Simulation summary

Q: What does PET-OMAD-S+D3(BJ) (machine-learned potential) give for rhombohedral BeCd$_2$S$_4$Zn [R3m, No. 160]?
A: The compression modulus is 72 GPa.